model SiOCH surface (methylated a-SiO₂, 2.8 Si-CH₃ and 1.4 OH per nm²) bearing O-MoCl₄* formed from O-H* and MoCl₅ with release of HCl, H2 adsorbed, 1.45 nm² periodic slab, gas held at 10 Pa | transition-state theory on rev-vdW-DF2//r2SCAN+rVV10 (remark: not checked against measurements; one patch of a glass that a learned potential made; the reference surface relaxed to a lower form; the slab may have a lower form) | log10 of the equilibrium fractional coverage of the molecular (non-dissociated) precursor state at 250 °C, ignoring its reactions -7.1